Calculated properties

1. Ta in Im-3m, step along [1-11] on the (110) surface, unreconstructed, one layer high, from the vicinal (5 4 -1) surface with terraces 12.1 Å wide: PBEsol (remark: the same calculation in r2SCAN+rVV10 missed its lab check) E_step per period along the step 513 meV, step energy per unit length 180.5 meV/Å
2. [Ru(C₃H₄N₂)₂(H₂O)₄]3+ in water, octahedral, doublet, ligand bound by 2 ring N, protonated at ring N ×2; ligand, in any protonation state: pyrazole: B3LYP-D4/C-PCM with no outer waters bond length d(Ru–N) to the ligand's ring donor atom 1.996 Å, shortest Ru–O(aqua) bond length 2.086 Å, longest Ru–O(H2O) bond 2.105 Å
3. a-InGaZnO (In:Ga:Zn = 4:1:1), O atom (bonded to 2 In and 2 Zn; to 2 In, 1 Ga and 1 Zn without the defect; 3.80 Å from the defect) at an O vacancy holding one H (charge +1; as H on metal; the missing O was bonded to 2 In, 1 Ga and 1 Zn; nearest metals In at 2.1 Å, Ga at 2.1 Å, In at 2.2 Å, Zn at 2.4 Å and Zn at 3.4 Å): r2SCAN (remark: such values missed their lab check; a learned potential made the glass) C_Q (e²qQ/h) of ¹⁷O 2.90 MHz, quadrupolar asymmetry 0.40
4. hydroxylated monoclinic ZrO2(-111), with 4.5 bridging OH per nm², surface Zr atom (bonded to 7 O, and to O of the adsorbate; 1.2 Å below the adsorbate-free surface's top heavy atom) beside the adsorbed product of the step OH* + MeSO3H → O3SMe* + H2O, coverage 0.75 per nm²: PBEsol ΔSCF on r²SCAN+rVV10 geometries (remark: its lab check passed, but had no case like this; the product may have lower forms; less sure for a transition metal in a compound) binding energy offset of the zirconium 3d5/2 photoemission peak from the substrate's own peak 0.44 eV